DFT results

Formula	Symmetry	Functional	Result
Li2RaP2	I4/mmm	r²SCAN	P 3p PDOS per atom integrated over occupied states 4.5; centre of gravity of the occupied P 3p states with respect to the top of the valence band -2.50 eV
CsB9H14	P-1	HSE	calculated minimum direct band gap 4.74 eV; calculated energy gap including spin-orbit interaction 4.73 eV
Fr2O2F6	P1, triclinic	r²SCAN	electron DOS mass m_de 9.8 m_0; effective DOS N_c (T = 300 K) 7.7e+20 cm^-3; ΔE to next CB 0.13 eV; effective hole mass 2.3 m_0; hole DOS mass m_dh 9.6 m_0; effective DOS N_v (T = 300 K) 7.5e+20 cm^-3
Ga3NbSc4	I4/mcm, tetragonal	r²SCAN	atomic volume 19.3 Å³/atom